Within r²SCAN, SnNa4S4 [P-421c] is found to have a magnetic moment of 0.00 μB/atom.